Relaxed structures from a DFT study of P on C's site at the perfect screw dislocation in SiC (F-43m)

They can include metastable forms and reference structures, such as a clean host or a free molecule. Learned potentials proposed many of the starting structures, and made any amorphous part.

The defect in the dipole's cell (C287PSi288, charge +1), relaxed in r2SCAN:
576
Lattice="16.3671 -15.1168 1.5399 15.8743 15.1168 -1.5401 0 0 12.3218" pbc="T T T"
Si 23.151 7.876 -0.745
C 10.644 7.181 -0.562
C 21.357 7.282 -0.587
Si 10.644 5.298 -0.516
Si 12.425 7.825 -0.459
Si 19.55 10.429 -0.458
C 14.235 4.707 -0.382
C 19.579 4.762 -0.438
Si 16.008 5.358 -0.377
C 16 7.244 -0.409
Si 17.778 7.893 -0.438
C 12.422 9.713 -0.428
C 17.77 9.781 -0.396
Si 14.196 10.363 -0.36
Si 14.26 2.821 -0.274
C 14.177 12.249 -0.247
Si 15.941 12.91 -0.218
C 10.921 -0.393 0.046
Si 31.357 0.309 0.025
C 15.888 14.796 -0.022
Si 4.426 0.37 0.069
Si 23.07 0.438 0.069
C 19.767 -2.811 0.307
Si 10.875 -2.28 0.295
C 4.375 2.249 0.298
Si 27.7 2.79 0.331
Si 21.536 -2.161 0.366
C 25.915 2.119 0.422
C 9.127 -2.99 0.523
Si 6.149 2.867 0.504
Si 9.094 -4.816 0.602
C 6.144 4.754 0.583
C 23.403 -5.35 0.67
Si 24.061 5.353 0.698
C 24.064 7.236 0.74
C 7.283 -5.36 0.843
Si 7.939 5.334 0.817
C 7.945 7.224 0.773
Si 25.195 -4.771 0.929
C 22.257 4.792 0.923
Si 9.741 7.815 0.935
C 25.181 -2.853 1.021
Si 22.253 2.937 1.006
Si 20.46 7.914 0.989
C 20.458 9.802 1.037
Si 5.423 -2.135 1.145
C 8.27 -0.462 1.12
C 9.804 2.142 1.073
C 11.553 4.679 1.068
Si 13.331 5.324 1.134
Si 18.68 5.387 1.11
C 13.323 7.211 1.098
C 18.678 7.273 1.085
Si 15.101 7.859 1.133
Si 11.524 10.334 1.1
C 3.65 -2.797 1.203
Si 26.966 -2.263 1.23
C 20.492 2.251 1.21
Si 11.575 2.791 1.177
C 16.907 4.738 1.172
C 15.092 9.746 1.171
Si 16.867 10.398 1.171
C 15.161 2.194 1.303
Si 16.925 2.851 1.278
C 16.84 12.284 1.286
Si 20.474 0.36 1.447
C 26.875 -0.382 1.485
C 18.743 -0.293 1.529
Si 9.946 0.264 1.46
Si 15.218 0.307 1.506
C 13.469 -0.352 1.553
C 5.319 -0.255 1.577
Si 1.759 0.341 1.551
Si 28.675 0.28 1.56
Si 13.515 -2.236 1.745
C 15.417 -12.921 1.751
Si 17.183 -12.264 1.773
C 17.08 -2.834 1.764
Si 18.842 -2.177 1.779
C 28.608 2.162 1.815
Si 3.478 2.876 1.841
C 17.158 -10.378 1.879
Si 13.58 -9.79 1.918
Si 18.933 -9.733 1.941
Si 15.346 -7.256 1.919
C 15.335 -5.37 1.881
Si 17.108 -4.721 1.88
C 11.753 -2.889 1.851
C 11.795 -10.439 1.983
C 13.567 -7.904 1.955
C 18.927 -7.845 1.966
C 20.706 -5.317 2.015
Si 11.763 -4.772 1.958
C 22.506 -2.792 2.049
Si 8.18 -2.248 2.01
Si 9.984 -7.282 2.123
Si 20.709 -7.21 2.064
C 9.984 -5.406 2.122
Si 22.497 -4.699 2.146
Si 6.999 0.444 2.106
C 7.054 2.308 2.096
Si 24.978 2.815 2.111
C 24.98 4.7 2.165
Si 23.153 7.885 2.334
Si 6.376 -4.692 2.446
C 8.86 4.693 2.429
C 26.113 -5.423 2.48
C 6.385 -2.792 2.54
Si 23.099 0.463 2.519
C 23.17 2.327 2.51
Si 8.86 2.801 2.494
Si 21.356 5.405 2.503
C 10.641 7.196 2.517
C 21.36 7.284 2.494
Si 24.3 -2.258 2.593
C 19.579 4.764 2.641
Si 10.647 5.307 2.564
Si 12.424 7.83 2.621
Si 17.776 7.891 2.642
Si 19.548 10.424 2.622
C 27.882 -2.896 2.749
Si 19.588 2.881 2.746
C 14.23 4.702 2.699
Si 16.005 5.355 2.703
C 15.998 7.241 2.672
C 12.417 9.718 2.652
C 17.769 9.777 2.684
Si 14.194 10.365 2.72
Si 2.731 -2.174 2.809
Si 29.647 -2.24 2.85
C 12.479 2.158 2.78
C 17.825 2.228 2.837
Si 14.251 2.814 2.806
C 14.17 12.253 2.833
Si 15.937 12.911 2.863
C 29.604 -0.353 3.044
C 21.423 -0.255 3.017
Si 12.529 0.277 3.042
Si 17.86 0.341 3.033
C 10.728 -0.377 3.131
C 2.635 -0.291 3.058
C 16.119 -0.321 3.072
Si 26.071 0.269 3.143
Si 31.357 0.308 3.085
Si 4.369 0.36 3.141
C 15.877 14.797 3.058
C 18.079 -12.89 3.291
Si 14.509 -12.298 3.325
C 14.416 -2.866 3.301
Si 16.176 -2.207 3.268
C 14.48 -10.411 3.433
Si 16.257 -9.761 3.428
C 18.014 -5.338 3.447
Si 14.437 -4.751 3.413
C 19.766 -2.799 3.386
Si 10.832 -2.252 3.375
Si 21.534 -2.137 3.44
C 4.374 2.25 3.379
Si 27.702 2.799 3.419
C 19.829 -10.357 3.488
C 16.245 -7.874 3.46
Si 12.67 -7.283 3.513
Si 18.025 -7.227 3.489
C 12.665 -5.4 3.483
Si 19.793 -4.694 3.508
C 24.388 -0.459 3.476
C 25.927 2.146 3.523
Si 10.895 -9.803 3.571
Si 21.609 -9.729 3.628
C 10.889 -7.923 3.617
C 21.608 -7.846 3.637
C 9.044 -2.819 3.599
Si 6.138 2.921 3.594
C 23.407 -5.366 3.748
Si 9.064 -4.74 3.679
C 6.14 4.782 3.67
Si 23.4 -7.253 3.797
Si 24.054 5.35 3.776
C 24.061 7.234 3.817
C 7.278 -5.342 3.924
Si 7.943 5.339 3.898
C 7.946 7.226 3.854
Si 25.218 -4.828 3.992
C 22.256 4.772 4.009
Si 9.741 7.815 4.027
C 25.251 -2.995 4.073
Si 22.254 2.894 4.083
C 11.547 4.67 4.149
Si 20.455 7.914 4.068
C 20.451 9.796 4.118
Si 5.424 -2.156 4.223
C 9.785 2.115 4.176
Si 13.328 5.319 4.214
Si 18.677 5.387 4.189
C 13.322 7.209 4.177
C 18.675 7.271 4.165
Si 15.101 7.858 4.213
Si 11.522 10.332 4.188
C 3.65 -2.807 4.282
Si 27.002 -2.285 4.301
C 20.486 2.254 4.289
Si 11.565 2.777 4.264
C 16.905 4.737 4.252
C 15.092 9.746 4.25
Si 16.868 10.399 4.251
C 15.159 2.193 4.379
Si 16.922 2.852 4.355
C 16.843 12.286 4.364
Si 20.515 0.373 4.509
C 13.464 -0.355 4.6
C 27.047 -0.394 4.551
C 5.261 -0.29 4.634
C 18.763 -0.285 4.603
Si 1.758 0.34 4.641
Si 15.21 0.306 4.565
Si 28.746 0.278 4.631
Si 6.98 0.417 4.621
Si 9.899 0.24 4.718
C 15.414 -12.923 4.828
C 17.08 -2.832 4.847
Si 13.51 -2.24 4.812
Si 17.182 -12.267 4.851
C 11.748 -2.895 4.907
Si 18.842 -2.17 4.858
C 28.622 2.162 4.893
Si 3.477 2.874 4.924
C 17.156 -10.381 4.959
Si 13.58 -9.788 5
Si 18.932 -9.737 5.02
C 13.568 -7.902 5.038
C 18.923 -7.851 5.046
Si 15.346 -7.256 5
C 15.335 -5.369 4.964
Si 11.76 -4.777 5.025
Si 17.108 -4.72 4.961
C 11.799 -10.432 5.068
Si 20.705 -7.22 5.142
C 20.698 -5.331 5.093
C 22.485 -2.827 5.104
Si 9.981 -7.285 5.184
C 9.981 -5.407 5.171
Si 22.485 -4.72 5.215
C 24.383 -0.471 5.164
C 7.043 2.239 5.155
Si 24.959 2.808 5.178
C 24.967 4.698 5.245
Si 8.174 -2.3 5.267
Si 23.15 7.878 5.414
Si 6.366 -4.705 5.534
Si 24.288 -2.311 5.479
C 8.85 4.687 5.509
C 26.111 -5.422 5.577
C 6.366 -2.819 5.643
C 8.263 -0.471 5.607
C 23.153 2.26 5.587
Si 8.84 2.793 5.573
Si 10.644 5.299 5.645
Si 21.349 5.416 5.569
C 10.643 7.184 5.597
C 21.355 7.288 5.57
C 19.576 4.765 5.72
Si 12.424 7.826 5.702
Si 17.778 7.893 5.723
C 12.421 9.713 5.732
Si 19.55 10.429 5.703
C 27.877 -2.897 5.847
Si 19.58 2.882 5.819
C 14.235 4.707 5.78
Si 16.008 5.357 5.784
C 16 7.244 5.753
C 17.77 9.781 5.766
Si 14.196 10.363 5.801
Si 2.736 -2.168 5.888
Si 29.646 -2.243 5.938
C 12.498 2.162 5.861
C 17.818 2.227 5.915
Si 14.26 2.821 5.887
C 14.176 12.25 5.913
Si 15.941 12.91 5.942
Si 26.031 0.249 6.032
C 29.612 -0.356 6.141
C 2.664 -0.285 6.143
C 16.096 -0.321 6.146
C 21.355 -0.298 6.1
Si 12.614 0.277 6.12
Si 17.843 0.34 6.098
Si 23.06 0.441 6.071
C 15.887 14.796 6.135
C 10.921 -0.393 6.207
Si 31.36 0.307 6.177
Si 4.426 0.369 6.23
Si 16.167 -2.207 6.346
C 18.077 -12.891 6.372
Si 14.515 -12.295 6.405
C 14.405 -2.863 6.38
C 14.482 -10.41 6.513
Si 16.258 -9.761 6.508
C 16.245 -7.875 6.54
C 18.011 -5.344 6.527
Si 14.431 -4.749 6.493
C 19.759 -2.815 6.466
Si 10.875 -2.28 6.456
Si 21.524 -2.17 6.509
C 4.376 2.249 6.459
Si 27.691 2.786 6.486
C 19.828 -10.358 6.57
Si 10.887 -9.8 6.65
Si 12.665 -7.28 6.594
Si 18.022 -7.231 6.569
C 12.655 -5.394 6.564
Si 19.787 -4.706 6.587
C 25.901 2.119 6.577
Si 21.607 -9.725 6.718
C 10.879 -7.912 6.697
C 21.607 -7.843 6.721
C 9.127 -2.989 6.684
Si 6.149 2.866 6.665
C 6.144 4.752 6.744
C 23.4 -5.36 6.827
Si 9.094 -4.815 6.762
Si 23.402 -7.254 6.878
Si 24.06 5.36 6.855
C 7.944 7.223 6.934
C 24.064 7.24 6.9
C 7.283 -5.358 7.003
Si 7.939 5.332 6.978
Si 25.194 -4.781 7.064
C 25.181 -2.857 7.131
Si 22.236 2.966 7.137
C 22.25 4.811 7.074
Si 9.74 7.816 7.094
C 9.805 2.143 7.235
C 11.553 4.681 7.229
C 18.679 7.273 7.247
Si 20.46 7.914 7.151
C 20.459 9.802 7.198
Si 5.423 -2.135 7.307
C 8.27 -0.462 7.281
Si 11.575 2.792 7.338
C 16.907 4.737 7.334
Si 13.331 5.324 7.295
Si 18.681 5.387 7.271
C 13.323 7.212 7.259
Si 15.101 7.86 7.294
C 15.091 9.747 7.333
Si 11.521 10.336 7.259
Si 16.866 10.398 7.333
C 3.65 -2.797 7.365
Si 26.969 -2.261 7.379
C 20.482 2.253 7.363
Si 16.925 2.851 7.439
C 16.838 12.284 7.448
C 15.162 2.193 7.465
C 26.899 -0.373 7.598
Si 9.946 0.265 7.622
Si 20.428 0.358 7.576
C 13.468 -0.352 7.715
C 5.319 -0.255 7.738
C 18.715 -0.298 7.677
Si 1.759 0.34 7.711
Si 15.216 0.307 7.667
Si 28.702 0.283 7.691
C 15.416 -12.923 7.91
Si 17.182 -12.266 7.933
C 17.075 -2.837 7.925
Si 13.514 -2.237 7.906
Si 18.834 -2.18 7.936
C 17.155 -10.381 8.039
C 15.332 -5.372 8.042
Si 17.105 -4.723 8.04
C 11.752 -2.888 8.012
C 28.61 2.164 7.97
Si 3.478 2.875 8.002
C 11.792 -10.44 8.144
Si 13.577 -9.792 8.077
Si 18.93 -9.738 8.101
C 13.565 -7.906 8.116
C 18.921 -7.852 8.127
Si 15.345 -7.258 8.079
Si 11.763 -4.771 8.118
Si 20.702 -7.222 8.224
C 20.692 -5.335 8.175
C 22.472 -2.839 8.193
Si 8.181 -2.248 8.171
Si 9.984 -7.28 8.282
C 9.984 -5.404 8.282
Si 22.476 -4.737 8.3
Si 6.999 0.444 8.268
C 7.054 2.308 8.258
Si 24.982 2.823 8.25
C 24.979 4.706 8.323
Si 22.938 0.576 8.517
Si 23.154 7.885 8.496
C 26.108 -5.417 8.635
Si 6.376 -4.692 8.607
C 23.15 2.385 8.642
C 8.859 4.694 8.591
C 6.385 -2.792 8.702
Si 24.264 -2.442 8.683
Si 8.86 2.801 8.655
Si 10.646 5.309 8.725
Si 21.358 5.405 8.667
C 10.639 7.2 8.679
C 21.361 7.284 8.658
C 19.581 4.763 8.803
C 15.999 7.241 8.833
Si 12.422 7.832 8.782
Si 17.777 7.89 8.804
C 12.413 9.722 8.813
C 17.769 9.777 8.846
Si 19.549 10.423 8.784
C 27.877 -2.89 8.906
C 12.48 2.158 8.941
Si 19.59 2.881 8.909
C 14.231 4.702 8.86
Si 16.006 5.354 8.865
Si 14.192 10.367 8.882
Si 2.731 -2.174 8.97
Si 29.648 -2.237 9.008
C 17.828 2.226 8.999
Si 14.253 2.814 8.969
C 14.166 12.256 8.995
Si 15.935 12.912 9.025
C 21.372 -0.256 9.139
C 2.633 -0.291 9.219
C 16.119 -0.322 9.236
C 29.605 -0.349 9.199
Si 12.53 0.277 9.204
Si 17.859 0.341 9.197
Si 31.36 0.31 9.244
C 15.873 14.799 9.222
C 10.729 -0.376 9.293
Si 4.368 0.36 9.303
Si 26.274 0.358 9.254
Si 16.176 -2.207 9.43
C 18.079 -12.891 9.451
Si 14.514 -12.296 9.483
C 14.417 -2.866 9.462
C 19.764 -2.802 9.546
Si 10.833 -2.252 9.536
C 4.373 2.251 9.54
C 14.48 -10.41 9.593
C 19.829 -10.359 9.649
Si 16.258 -9.76 9.588
C 16.245 -7.873 9.621
C 12.665 -5.399 9.644
C 18.012 -5.339 9.608
Si 14.437 -4.75 9.574
Si 21.529 -2.144 9.589
Si 27.726 2.83 9.578
Si 10.896 -9.797 9.729
Si 12.671 -7.281 9.674
Si 18.023 -7.229 9.65
Si 19.79 -4.699 9.67
P 24.342 -0.448 9.724
C 25.953 2.183 9.668
Si 21.608 -9.731 9.789
C 10.89 -7.92 9.777
C 21.606 -7.849 9.798
Si 9.064 -4.74 9.84
C 9.045 -2.819 9.76
Si 6.138 2.922 9.756
C 6.139 4.782 9.832
C 23.404 -5.371 9.91
Si 24.057 5.349 9.938
Si 23.399 -7.259 9.959
C 7.945 7.227 10.018
C 24.063 7.233 9.979
C 7.279 -5.342 10.085
Si 7.942 5.339 10.06
Si 25.223 -4.847 10.165
C 25.248 -3.01 10.25
C 22.261 4.769 10.177
Si 9.741 7.815 10.194
Si 20.456 7.911 10.232
C 9.785 2.115 10.337
Si 22.258 2.89 10.262
C 11.547 4.671 10.309
C 13.321 7.21 10.337
C 18.676 7.27 10.327
C 20.452 9.794 10.28
C 3.65 -2.808 10.443
Si 5.424 -2.156 10.385
Si 11.565 2.777 10.425
C 16.907 4.737 10.414
Si 13.328 5.32 10.375
Si 18.68 5.385 10.352
Si 15.1 7.859 10.373
C 15.091 9.747 10.41
Si 11.521 10.333 10.353
Si 16.868 10.399 10.412
Si 27.009 -2.286 10.463
C 15.162 2.193 10.542
C 20.493 2.252 10.453
Si 16.926 2.851 10.519
C 16.842 12.287 10.525
C 27.071 -0.384 10.731
Si 15.215 0.306 10.73
Si 20.524 0.373 10.677
C 13.468 -0.355 10.763
C 5.26 -0.29 10.795
C 18.771 -0.286 10.768
Si 1.756 0.341 10.803
Si 28.772 0.285 10.805
Si 6.98 0.417 10.783
Si 9.899 0.24 10.879
C 15.417 -12.921 10.988
Si 17.184 -12.266 11.012
C 17.083 -2.83 11.009
Si 13.511 -2.239 10.974
Si 18.846 -2.171 11.023
C 17.157 -10.38 11.119
C 15.337 -5.367 11.125
Si 17.11 -4.718 11.123
C 11.749 -2.895 11.069
C 28.631 2.17 11.053
Si 3.478 2.876 11.086
C 11.809 -10.414 11.228
Si 13.588 -9.778 11.161
Si 18.933 -9.736 11.181
C 13.572 -7.896 11.199
C 18.924 -7.849 11.207
Si 15.349 -7.252 11.162
Si 11.761 -4.776 11.186
Si 9.982 -7.284 11.345
Si 20.706 -7.219 11.303
C 9.981 -5.407 11.332
C 20.699 -5.33 11.254
C 22.492 -2.825 11.273
C 7.043 2.239 11.316
Si 22.485 -4.721 11.379
Si 8.174 -2.3 11.428
Si 24.966 2.807 11.355
C 24.972 4.695 11.407
C 24.413 -0.5 11.559
Si 6.366 -4.706 11.696
Si 24.298 -2.362 11.709
Si 8.84 2.793 11.734
C 8.85 4.687 11.67
Si 21.354 5.407 11.739
C 26.109 -5.422 11.753
C 6.367 -2.82 11.804
C 8.263 -0.471 11.768
C 23.169 2.235 11.764
C 27.874 -2.895 12.011
Si 2.736 -2.168 12.049
C 12.498 2.162 12.022
Si 19.589 2.879 11.989
Si 29.644 -2.24 12.104
C 17.825 2.226 12.079
Si 26.07 0.256 12.25
C 29.608 -0.353 12.321
C 2.663 -0.284 12.304
C 16.107 -0.32 12.312
C 21.375 -0.295 12.272
Si 12.614 0.277 12.281
Si 17.86 0.34 12.269
C 18.077 -12.889 12.534
C 14.408 -2.861 12.542
Si 16.171 -2.205 12.509
Si 14.523 -12.289 12.567
C 14.487 -10.405 12.674
C 19.829 -10.356 12.731
Si 16.262 -9.757 12.669
C 16.248 -7.872 12.701
Si 18.026 -7.227 12.731
C 12.657 -5.393 12.725
C 18.015 -5.34 12.689
Si 14.433 -4.747 12.654
Si 10.892 -9.796 12.813
Si 12.667 -7.277 12.755
Si 19.793 -4.7 12.751
Si 21.608 -9.722 12.88
C 10.881 -7.91 12.859
C 21.609 -7.838 12.883
Si 23.403 -7.246 13.042
